DFT results

LDA (VWN) gives NiNbSi (F-43m) (-2.25% (111) biaxial strain) an electronic DOS in a window of about ±0.2 eV centered on the Fermi energy of 0.882 states/eV per atom and a mean carrier speed at the Fermi energy of 3.221 10⁵ m/s. DFT (LDA) predicts that ordered GeS1.25Se0.75 (P3m1) has an electronic DOS in a window of about ±0.4 eV centered on the Fermi energy of 0.204 states/eV per atom. DFT-PBE predicts that Y2ScInN4 (I4/mmm) (+2% biaxial strain in the (110) plane, other dimensions held) has a computed smallest direct gap of 0.169 eV. DFT-PBE gives lithium niobite (LiNbO2) (P-3m1) an electronic DOS in a window of about ±0.4 eV centered on the Fermi energy of 0.301 states/eV per atom.